Relaxed structures from a DFT study of Si2Cl6 adsorbed on Ni-terminated δ-Ni2Si(100) (axes b < a < c) precovered with 13.4 Si per nm²

They can include metastable forms and reference structures, such as a clean host or a free molecule. Learned potentials proposed many of the starting structures, and made any amorphous part.

A slab (Cl6Ni48Si40), relaxed in rev-vdW-DF2 with the first 32 atoms held:
94
Lattice="10.2355 0 0 -0.551 10.2207 0 0 0 27.5" pbc="T T F"
Ni 0.311 1.679 6
Ni 7.85 4.234 6
Ni 5.154 6.789 6
Ni 2.457 9.344 6
Ni 4.737 0.949 6.646
Ni 2.041 3.504 6.646
Ni 9.58 6.059 6.646
Ni 6.883 8.614 6.646
Si 9.008 0.055 6.872
Si 6.311 2.61 6.872
Si 3.615 5.165 6.872
Si 0.918 7.72 6.872
Si 2.542 1.332 7.232
Si -0.155 3.887 7.232
Si 7.384 6.443 7.232
Si 4.687 8.998 7.232
Ni 8.507 2.226 7.459
Ni 5.81 4.782 7.459
Ni 3.114 7.337 7.459
Ni 0.417 9.892 7.459
Ni 6.777 0.401 8.104
Ni 4.081 2.956 8.104
Ni 1.384 5.511 8.104
Ni 8.923 8.067 8.104
Ni 0.762 2.154 8.508
Ni 8.3 4.709 8.508
Ni 5.604 7.264 8.508
Ni 2.907 9.819 8.508
Ni 9.268 0.329 9.154
Ni 6.571 2.884 9.154
Ni 3.874 5.439 9.154
Ni 1.178 7.994 9.154
Si 4.999 1.224 9.3
Si 2.301 3.781 9.301
Si 9.843 6.333 9.299
Si 7.143 8.892 9.297
Si 8.766 2.499 9.736
Si 6.077 5.064 9.688
Si 3.371 7.61 9.735
Si 0.684 10.174 9.686
Ni 2.809 1.614 9.908
Ni 0.102 4.157 9.922
Ni 7.652 6.725 9.905
Ni 4.943 9.268 9.921
Ni 7.235 0.884 10.602
Ni 1.842 5.996 10.604
Ni 4.575 3.479 10.656
Ni 9.42 8.59 10.66
Ni 0.279 1.579 11.09
Ni 7.756 4.197 11.089
Ni 5.12 6.694 11.087
Ni 2.357 9.305 11.091
Ni 4.693 0.937 11.568
Ni 2.033 3.46 11.57
Ni 9.54 6.047 11.567
Ni 6.874 8.573 11.565
Si 6.243 2.553 12.002
Si 3.561 5.095 12.004
Si 0.85 7.663 12.011
Si 8.403 10.205 12.006
Si 2.474 1.261 12.132
Si 7.321 6.377 12.128
Si -0.181 3.857 12.174
Si 4.656 8.967 12.171
Ni 8.505 2.225 12.457
Ni 3.111 7.335 12.464
Ni 5.788 4.76 12.719
Ni 0.39 9.865 12.736
Ni 6.723 0.35 13.045
Ni 1.338 5.456 13.049
Ni 3.933 2.802 13.235
Ni 8.779 7.912 13.232
Si 0.091 1.511 13.935
Si 7.693 4.008 13.925
Si 4.935 6.624 13.928
Si 2.301 9.118 13.934
Si 4.569 0.714 14.067
Si 1.814 3.324 14.072
Si 9.412 5.821 14.06
Si 6.654 8.438 14.051
Si 8.007 1.706 14.687
Si 2.623 6.819 14.702
Si 5.144 4.078 14.832
Si -0.259 9.18 14.854
Si 6.465 0.062 15.471
Si 1.063 5.183 15.474
Cl 7.224 6.413 16.993
Cl 8.452 3.422 17.901
Cl 4.676 2.381 18.045
Cl 3.685 5.581 18.33
Si 7.237 4.975 18.465
Si 5.059 4.187 18.936
Cl 8.003 5.84 20.156
Cl 4.904 3.933 20.964

A slab (Cl6Ni48Si40), relaxed in rev-vdW-DF2 with the first 32 atoms held:
94
Lattice="10.2355 0 0 -0.551 10.2207 0 0 0 27.5" pbc="T T F"
Ni 0.311 1.679 6
Ni 7.85 4.234 6
Ni 5.154 6.789 6
Ni 2.457 9.344 6
Ni 4.737 0.949 6.646
Ni 2.041 3.504 6.646
Ni 9.58 6.059 6.646
Ni 6.883 8.614 6.646
Si 9.008 0.055 6.872
Si 6.311 2.61 6.872
Si 3.615 5.165 6.872
Si 0.918 7.72 6.872
Si 2.542 1.332 7.232
Si -0.155 3.887 7.232
Si 7.384 6.443 7.232
Si 4.687 8.998 7.232
Ni 8.507 2.226 7.459
Ni 5.81 4.782 7.459
Ni 3.114 7.337 7.459
Ni 0.417 9.892 7.459
Ni 6.777 0.401 8.104
Ni 4.081 2.956 8.104
Ni 1.384 5.511 8.104
Ni 8.923 8.067 8.104
Ni 0.762 2.154 8.508
Ni 8.3 4.709 8.508
Ni 5.604 7.264 8.508
Ni 2.907 9.819 8.508
Ni 9.268 0.329 9.154
Ni 6.571 2.884 9.154
Ni 3.874 5.439 9.154
Ni 1.178 7.994 9.154
Si 5 1.224 9.301
Si 2.301 3.78 9.3
Si 9.842 6.333 9.297
Si 7.143 8.892 9.299
Si 8.766 2.498 9.735
Si 6.077 5.064 9.688
Si 3.371 7.61 9.736
Si 0.684 10.174 9.687
Ni 2.809 1.614 9.908
Ni 0.101 4.157 9.921
Ni 7.652 6.726 9.905
Ni 4.943 9.269 9.923
Ni 7.237 0.885 10.604
Ni 1.841 5.995 10.601
Ni 4.576 3.478 10.656
Ni 9.419 8.592 10.66
Ni 0.277 1.577 11.091
Ni 7.757 4.196 11.086
Ni 5.122 6.694 11.088
Ni 2.359 9.307 11.09
Ni 4.694 0.939 11.57
Ni 2.032 3.459 11.569
Ni 9.539 6.048 11.565
Ni 6.873 8.575 11.567
Si 6.245 2.554 12.004
Si 3.562 5.094 12.001
Si 0.85 7.663 12.006
Si 8.403 10.204 12.011
Si 2.475 1.261 12.132
Si 7.321 6.377 12.128
Si -0.183 3.855 12.171
Si 4.658 8.97 12.174
Ni 8.505 2.225 12.464
Ni 3.112 7.335 12.457
Ni 5.789 4.758 12.717
Ni 0.392 9.864 12.736
Ni 6.725 0.353 13.049
Ni 1.336 5.455 13.044
Ni 3.934 2.801 13.236
Ni 8.776 7.916 13.232
Si 0.095 1.512 13.934
Si 7.696 4.007 13.929
Si 4.936 6.62 13.926
Si 2.301 9.116 13.934
Si 4.571 0.713 14.072
Si 1.815 3.324 14.067
Si 9.415 5.822 14.05
Si 6.653 8.435 14.06
Si 8.017 1.709 14.702
Si 2.619 6.81 14.687
Si 5.145 4.081 14.831
Si -0.258 9.179 14.854
Si 6.467 0.064 15.474
Si 1.061 5.182 15.471
Cl 7.361 6.297 16.992
Cl 4.311 7.379 17.89
Cl 3.453 3.564 18.043
Cl 6.696 2.724 18.333
Si 5.921 6.244 18.461
Si 5.239 4.031 18.936
Cl 6.743 7.057 20.152
Cl 4.989 3.87 20.963

A slab (Cl6Ni48Si40), relaxed in rev-vdW-DF2 with the first 32 atoms held:
94
Lattice="10.2355 0 0 -0.551 10.2207 0 0 0 27.5" pbc="T T F"
Ni 0.311 1.679 6
Ni 7.85 4.234 6
Ni 5.154 6.789 6
Ni 2.457 9.344 6
Ni 4.737 0.949 6.646
Ni 2.041 3.504 6.646
Ni 9.58 6.059 6.646
Ni 6.883 8.614 6.646
Si 9.008 0.055 6.872
Si 6.311 2.61 6.872
Si 3.615 5.165 6.872
Si 0.918 7.72 6.872
Si 2.542 1.332 7.232
Si -0.155 3.887 7.232
Si 7.384 6.443 7.232
Si 4.687 8.998 7.232
Ni 8.507 2.226 7.459
Ni 5.81 4.782 7.459
Ni 3.114 7.337 7.459
Ni 0.417 9.892 7.459
Ni 6.777 0.401 8.104
Ni 4.081 2.956 8.104
Ni 1.384 5.511 8.104
Ni 8.923 8.067 8.104
Ni 0.762 2.154 8.508
Ni 8.3 4.709 8.508
Ni 5.604 7.264 8.508
Ni 2.907 9.819 8.508
Ni 9.268 0.329 9.154
Ni 6.571 2.884 9.154
Ni 3.874 5.439 9.154
Ni 1.178 7.994 9.154
Si 5 1.224 9.301
Si 2.301 3.78 9.3
Si 9.842 6.333 9.297
Si 7.143 8.892 9.299
Si 8.766 2.498 9.735
Si 6.077 5.064 9.688
Si 3.371 7.61 9.736
Si 0.684 10.174 9.687
Ni 2.809 1.614 9.908
Ni 0.101 4.157 9.921
Ni 7.652 6.726 9.905
Ni 4.943 9.269 9.923
Ni 7.237 0.885 10.604
Ni 1.842 5.995 10.602
Ni 4.576 3.478 10.656
Ni 9.419 8.591 10.66
Ni 0.277 1.577 11.091
Ni 7.757 4.196 11.086
Ni 5.122 6.695 11.088
Ni 2.359 9.307 11.09
Ni 4.694 0.939 11.57
Ni 2.032 3.459 11.569
Ni 9.539 6.048 11.565
Ni 6.874 8.575 11.567
Si 6.245 2.554 12.004
Si 3.562 5.094 12.002
Si 0.851 7.663 12.006
Si 8.403 10.204 12.011
Si 2.475 1.262 12.132
Si 7.322 6.377 12.128
Si -0.183 3.855 12.171
Si 4.658 8.97 12.174
Ni 8.505 2.225 12.464
Ni 3.112 7.335 12.457
Ni 5.789 4.758 12.717
Ni 0.392 9.864 12.736
Ni 6.725 0.353 13.049
Ni 1.336 5.455 13.045
Ni 3.935 2.801 13.236
Ni 8.777 7.915 13.232
Si 0.095 1.511 13.934
Si 7.696 4.007 13.929
Si 4.936 6.62 13.926
Si 2.302 9.116 13.935
Si 4.571 0.713 14.072
Si 1.815 3.324 14.068
Si 9.415 5.821 14.051
Si 6.654 8.435 14.06
Si 8.017 1.709 14.702
Si 2.62 6.81 14.687
Si 5.146 4.081 14.832
Si -0.258 9.179 14.854
Si 6.467 0.064 15.474
Si 1.062 5.182 15.471
Cl 7.369 6.313 16.986
Cl 4.319 7.389 17.891
Cl 3.474 3.579 18.064
Cl 6.719 2.744 18.334
Si 5.936 6.263 18.462
Si 5.264 4.049 18.946
Cl 6.76 7.088 20.145
Cl 5.029 3.889 20.975

A slab (Cl6Ni48Si40), relaxed in rev-vdW-DF2 with the first 32 atoms held:
94
Lattice="10.2355 0 0 -0.551 10.2207 0 0 0 27.5" pbc="T T F"
Ni 0.311 1.679 6
Ni 7.85 4.234 6
Ni 5.154 6.789 6
Ni 2.457 9.344 6
Ni 4.737 0.949 6.646
Ni 2.041 3.504 6.646
Ni 9.58 6.059 6.646
Ni 6.883 8.614 6.646
Si 9.008 0.055 6.872
Si 6.311 2.61 6.872
Si 3.615 5.165 6.872
Si 0.918 7.72 6.872
Si 2.542 1.332 7.232
Si -0.155 3.887 7.232
Si 7.384 6.443 7.232
Si 4.687 8.998 7.232
Ni 8.507 2.226 7.459
Ni 5.81 4.782 7.459
Ni 3.114 7.337 7.459
Ni 0.417 9.892 7.459
Ni 6.777 0.401 8.104
Ni 4.081 2.956 8.104
Ni 1.384 5.511 8.104
Ni 8.923 8.067 8.104
Ni 0.762 2.154 8.508
Ni 8.3 4.709 8.508
Ni 5.604 7.264 8.508
Ni 2.907 9.819 8.508
Ni 9.268 0.329 9.154
Ni 6.571 2.884 9.154
Ni 3.874 5.439 9.154
Ni 1.178 7.994 9.154
Si 5 1.224 9.3
Si 2.301 3.781 9.3
Si 9.842 6.333 9.297
Si 7.142 8.892 9.299
Si 8.766 2.498 9.735
Si 6.077 5.064 9.688
Si 3.371 7.61 9.736
Si 0.684 10.174 9.687
Ni 2.809 1.614 9.908
Ni 0.102 4.157 9.921
Ni 7.652 6.726 9.905
Ni 4.943 9.269 9.923
Ni 7.237 0.885 10.604
Ni 1.842 5.995 10.602
Ni 4.576 3.479 10.656
Ni 9.419 8.592 10.66
Ni 0.278 1.578 11.091
Ni 7.757 4.196 11.086
Ni 5.122 6.695 11.088
Ni 2.359 9.307 11.09
Ni 4.694 0.939 11.57
Ni 2.032 3.46 11.569
Ni 9.539 6.048 11.565
Ni 6.873 8.575 11.567
Si 6.245 2.554 12.004
Si 3.562 5.095 12.002
Si 0.851 7.664 12.006
Si 8.403 10.205 12.011
Si 2.475 1.262 12.132
Si 7.322 6.378 12.128
Si -0.183 3.855 12.171
Si 4.659 8.971 12.174
Ni 8.505 2.225 12.463
Ni 3.112 7.336 12.457
Ni 5.79 4.759 12.717
Ni 0.392 9.864 12.736
Ni 6.725 0.354 13.049
Ni 1.336 5.455 13.044
Ni 3.935 2.802 13.236
Ni 8.777 7.916 13.232
Si 0.095 1.512 13.933
Si 7.696 4.008 13.928
Si 4.937 6.621 13.926
Si 2.302 9.116 13.935
Si 4.571 0.713 14.072
Si 1.815 3.325 14.067
Si 9.415 5.822 14.05
Si 6.654 8.436 14.06
Si 8.018 1.71 14.702
Si 2.62 6.811 14.687
Si 5.146 4.081 14.832
Si -0.258 9.18 14.854
Si 6.467 0.065 15.474
Si 1.062 5.182 15.471
Cl 7.375 6.316 16.984
Cl 4.332 7.417 17.883
Cl 3.454 3.622 18.066
Cl 6.69 2.752 18.336
Si 5.94 6.281 18.458
Si 5.249 4.074 18.947
Cl 6.769 7.106 20.139
Cl 5.013 3.921 20.976

A slab (Cl6Ni48Si40), relaxed in rev-vdW-DF2 with the first 32 atoms held:
94
Lattice="10.2355 0 0 -0.551 10.2207 0 0 0 27.5" pbc="T T F"
Ni 0.311 1.679 6
Ni 7.85 4.234 6
Ni 5.154 6.789 6
Ni 2.457 9.344 6
Ni 4.737 0.949 6.646
Ni 2.041 3.504 6.646
Ni 9.58 6.059 6.646
Ni 6.883 8.614 6.646
Si 9.008 0.055 6.872
Si 6.311 2.61 6.872
Si 3.615 5.165 6.872
Si 0.918 7.72 6.872
Si 2.542 1.332 7.232
Si -0.155 3.887 7.232
Si 7.384 6.443 7.232
Si 4.687 8.998 7.232
Ni 8.507 2.226 7.459
Ni 5.81 4.782 7.459
Ni 3.114 7.337 7.459
Ni 0.417 9.892 7.459
Ni 6.777 0.401 8.104
Ni 4.081 2.956 8.104
Ni 1.384 5.511 8.104
Ni 8.923 8.067 8.104
Ni 0.762 2.154 8.508
Ni 8.3 4.709 8.508
Ni 5.604 7.264 8.508
Ni 2.907 9.819 8.508
Ni 9.268 0.329 9.154
Ni 6.571 2.884 9.154
Ni 3.874 5.439 9.154
Ni 1.178 7.994 9.154
Si 5 1.223 9.297
Si 2.3 3.782 9.299
Si 9.842 6.334 9.3
Si 7.143 8.891 9.3
Si 8.765 2.5 9.736
Si 6.077 5.063 9.687
Si 3.373 7.609 9.735
Si 0.684 10.174 9.688
Ni 2.81 1.616 9.905
Ni 0.101 4.158 9.923
Ni 7.651 6.724 9.908
Ni 4.944 9.267 9.921
Ni 7.235 0.884 10.602
Ni 1.844 5.995 10.604
Ni 4.577 3.481 10.66
Ni 9.418 8.589 10.656
Ni 0.28 1.584 11.088
Ni 7.752 4.197 11.09
Ni 5.12 6.688 11.091
Ni 2.364 9.306 11.086
Ni 4.697 0.938 11.565
Ni 2.031 3.464 11.567
Ni 9.537 6.049 11.57
Ni 6.874 8.57 11.569
Si 6.244 2.553 12.007
Si 3.561 5.094 12.011
Si 0.852 7.664 12.003
Si 8.405 10.205 12.001
Si 2.48 1.267 12.128
Si 7.317 6.372 12.132
Si -0.184 3.86 12.174
Si 4.659 8.965 12.171
Ni 8.506 2.225 12.457
Ni 3.112 7.335 12.464
Ni 5.785 4.754 12.736
Ni 0.396 9.869 12.717
Ni 6.729 0.345 13.045
Ni 1.332 5.464 13.049
Ni 3.934 2.805 13.232
Ni 8.777 7.912 13.236
Si 0.094 1.509 13.926
Si 7.695 4.006 13.934
Si 4.937 6.622 13.933
Si 2.303 9.117 13.929
Si 4.573 0.711 14.051
Si 1.811 3.325 14.06
Si 9.413 5.823 14.072
Si 6.658 8.435 14.067
Si 8.013 1.7 14.687
Si 2.624 6.819 14.702
Si -0.247 9.191 14.831
Si 5.135 4.069 14.854
Si 6.456 0.071 15.471
Si 1.074 5.174 15.474
Cl 2.524 1.2 16.988
Cl 9.703 2.258 17.894
Cl 8.326 8.658 18.056
Cl 1.342 7.845 18.329
Si 1.089 1.138 18.462
Si -0.123 9.139 18.94
Cl 1.909 1.961 20.148
Cl -0.36 8.975 20.969
